Calculated properties

formula, symmetry, theory, remark, bulk modulus B [GPa]
tetragonal Cu5Ag4, "I4/mmm, no. 139", EAM (force field), -, 115
tetragonal Sc3Pd2, "P4/mbm, no. 127", PET-MAD-S 1.6 (machine-learned potential), -, 83
monoclinic Cu4CoSn2S7, "C2, no. 5", PET-OMat-S+D3(BJ) (machine-learned potential), not the ground state, 80
tetragonal BeZn3S4, "I-42m, no. 121", GGA-PBEsol, -, 83
tetragonal FeNi4Zn3, "P4/mmm, no. 123", SevenNet-0 (machine-learned potential), -, 137
monoclinic La5Ta2O12, "C2/m, no. 12", MACE-MPA-0 (machine-learned potential), -, 122
Fe5CoRh2, I4/mmm, PET-OMat-S (machine-learned potential), -, 185
rhombohedral Mg3TiRh4, "R-3m, no. 166", GGA-PBEsol, -, 150
rhombohedral La2SeF2Cl2, "R-3m, no. 166", PET-MAD-S 1.6+D3(BJ) (machine-learned potential), -, 49
monoclinic Ba5SrO6, "C2/m, no. 12", SevenNet-0 (machine-learned potential), -, 67
monoclinic Mg4CuGa, "C2/c, no. 15", GGA-PBEsol, -, 49
Pd8Cu2In, C2/m, GGA-PBEsol, -, 185